crystal  space group  system  functional  remark  defect formation energy [eV]
Pt3 S8 Ti1  P-3m1  neutral V_Ti defect, 48-atom cell, from the pure elements  PET-OMat-S+D3(BJ) (machine-learned potential)  -  6.92
As2 Nb5 P4 Ta1  Cm  neutral V_As defect (site 2 of 2), 36-atom cell, from the pure elements  r2SCAN  -  4.04
ordered CdSe0.6Te0.4  I-4m2  neutral V_Cd defect (site 2 of 3), 30-atom cell, from the pure elements  PBEsol  -  3.19
Pb1 S1 Se1 Sn1  P2/m  neutral Se_Sn defect (next to 4 S and 2 Se), 32-atom cell, from the pure elements  LDA+SOC  doubtful: it includes the strain energy of another functional's geometry  2.32
NaScAs2O7  C2  neutral O vacancy (site 2 of 4), 33-atom cell, from the pure elements  LDA  doubtful: it includes the strain energy of another functional's geometry  2.46
Pb7STe6  C2/m  neutral S interstitial, 42-atom cell, from the pure elements  PET-OMat-S (machine-learned potential)  -  0.71
Ba3 O6 Sb1  R-3  neutral O_i defect, 30-atom cell, from the pure elements  PBEsol  -  -0.08
C1 Si9 Sn2  P3m1  neutral V_Si defect (site 1 of 9), 36-atom cell, from the pure elements  LDA  doubtful: a label or description may not fit the structure that was computed  0.98
Ge5 Sn1  P6_3mc  neutral Li_i defect, 48-atom cell, Ge-rich  PBEsol  -  -0.24
Al12 Ni1 Ru1  Amm2  neutral Ru_i defect, 28-atom cell, from the pure elements  PBEsol  -  -0.33
Au1 V5  Cmmm  neutral v_Au defect, 24-atom cell, Au-rich  PET-MAD-S 1.6 (machine-learned potential)  -  2.13
Mo5 N6 W1  R32  neutral V_W defect, 48-atom cell, from the pure elements  r2SCAN  -  -1.56
N2 Ni1 S2  C2/m  neutral V_Ni defect, 35-atom cell, from the pure elements  LDA  doubtful: it includes the strain energy of another functional's geometry  2.74
Y3PtPd2In3  P31m  neutral Pd vacancy, 27-atom cell, from the pure elements  r2SCAN+SOC  doubtful: it includes the strain energy of another functional's geometry  2.24
Hf1 O8 Sn3  Cm  neutral O_i defect, 36-atom cell, from the pure elements  SevenNet-0 (machine-learned potential)  -  1.46
Ca3 Ge2 In3 Pd1  P31m  neutral V_In defect, 27-atom cell, from the pure elements  PBEsol  -  1.64
SnPt4Se10  P-3m1  neutral Se vacancy (site 4 of 5), 45-atom cell, from the pure elements  rVV10  -  1.79
MgLa2YCo  P4/mmm  neutral Co-on-La antisite, 30-atom cell, from the pure elements  PBEsol  -  1.97
B8 Mg1 Ta3  P6/mmm  neutral V_B defect (site 2 of 2), 48-atom cell, from the pure elements  OFR2  doubtful: it includes the strain energy of another functional's geometry  -0.05
Au2 Ca2 P1 Sb1  P3m1  neutral V_Ca defect (site 2 of 2), 24-atom cell, from the pure elements  optB88-vdW  doubtful: it includes the strain energy of another functional's geometry  2.49
Au4 In1 Sb1  P2/c  neutral In_Au defect (site 2 of 2), 24-atom cell, from the pure elements  PET-OMAD-S (machine-learned potential)  -  -0.01
Si3CGe2  C2221  neutral Ge vacancy (site 2 of 2), 24-atom cell, from the pure elements  LDA  doubtful: it includes the strain energy of another functional's geometry  2.28
Si8 Ta2 Ti1 Zr1  Amm2  neutral Si_Ta defect, 36-atom cell, from the pure elements  r2SCAN+SOC  doubtful: it includes the strain energy of another functional's geometry  3.15
As4 Ga3 In4 P3  Cm  neutral P_Ga defect (site 1 of 3), 42-atom cell, from the pure elements  PET-OMat-S (machine-learned potential)  -  2.00
Ir3 Pt3 Ti2  Pmmm  neutral V_Ti defect, 32-atom cell, from the pure elements  r2SCAN+SOC  doubtful: it includes the strain energy of another functional's geometry  4.54
Cu1 V1 Zn6  P4/mmm  neutral v_V defect, 32-atom cell, from the pure elements  HSE06  doubtful: it includes the strain energy of another functional's geometry  -0.76
As4 Ga7 N1 P2  P1  neutral V_Ga defect (site 5 of 7), 28-atom cell, from the pure elements  PBEsol+D3(BJ)  doubtful: it includes the strain energy of another functional's geometry  3.87
Al6 Ga1 N3 P4  R3m  neutral V_Al defect (site 5 of 6), 42-atom cell, from the pure elements  PET-OMat-S (machine-learned potential)  -  2.98
C1 Ge1 Si2  Pmc2_1  neutral V_C defect (site 2 of 2), 32-atom cell, from the pure elements  r2SCAN+SOC  doubtful: it includes the strain energy of another functional's geometry  1.00
Ag8 In5 Ni1  Pm  neutral Ni_Ag defect (site 7 of 8), 28-atom cell, from the pure elements  r2SCAN  -  0.40
Cd1 Lu4 Pt1  F-43m  neutral Cd_i defect, 24-atom cell, from the pure elements  PET-OMat-S (machine-learned potential)  -  1.43
Zr2RuPt3Si4  P-4m2  neutral Pt vacancy (5-fold site), 30-atom cell, from the pure elements  SOGGA11  doubtful: it includes the strain energy of another functional's geometry  2.96